DFT results

bare Ru(0001) vs. a-SiO2 (4.1 OH/nm²), initial uptake of tricarbonyl(trimethylenemethane)ruthenium after the inhibitor butylamine (100 Pa; a layer with a one-molecule gap in each cell wherever it stays), p_precursor = 10 Pa by transition-state theory on rev-vdW-DF2//r2SCAN+rVV10 (no better than guessing on published processes) (remark: this method missed its lab check on sticking probabilities; first steps on ideal surfaces, not a film's selectivity; one patch of a glass that a learned potential made; the limits are for a further step that takes 1 s or no time; the reference surface relaxed to a lower form; the slab has a lower form; this approach missed its lab check on selectivity; uptake on Ru(0001) may be too high) → lower limit of log10 of the uptake-rate ratio Ru(0001)/SiO2 at 250 °C 7.9, lower limit of log10 of the uptake-rate ratio Ru(0001)/SiO2 at 350 °C 7.5, upper bound of log_10(r_Ru(0001)/r_SiO2), r = uptake rate, at 250 °C 10.3, upper bound of log_10(r_Ru(0001)/r_SiO2), r = uptake rate, at 350 °C 11.6